Computed values

Pca2₁ HfO2 with an uncompensated oxygen-vacancy concentration of 3.12% of the O sublattice, epitaxially constrained to the polar phase's +2% biaxially strained (001) plane, in its own most stable orientation, Hf32O62 cell by r²SCAN+rVV10 (remark: not checked against measurements) → energy relative to the polar Pca21 film -8.6 meV per formula unit
antipolar o-Hf0.5Zr0.5O2 (Pbca) with 3.12% Be cation substitution compensated by 1.56% vacancies on the O sublattice, 0% biaxial strain relative to the polar phase's (001) plane, lowest-energy orientation for this phase, one Zr16Hf15BeO63 SQS cell by DFT-LDA (remark: not checked against measurements) → energy relative to the polar Pca21 film -6.8 meV per formula unit
non-polar orthorhombic (Pbcn) HfO2 with Be on 3.12% of the cation sites and compensating vacancies on 1.56% of the O sites, clamped to the polar phase's (111) plane at +2% biaxial strain, in its own lowest orientation, one quasi-random Hf31BeO63 cell by r²SCAN+rVV10 (remark: not checked against measurements) → energy relative to the polar Pca21 film 47.3 meV per formula unit
antipolar o-Hf0.5Zr0.5O2 (Pbca) with 6.25% Gd cation substitution compensated by 1.56% vacancies on the O sublattice, +2% biaxial strain relative to the polar phase's (001) plane, lowest-energy orientation for this phase, one Hf15Zr15Gd2O63 SQS cell by DFT-LDA (remark: not checked against measurements) → energy relative to the polar Pca21 film -22.9 meV per formula unit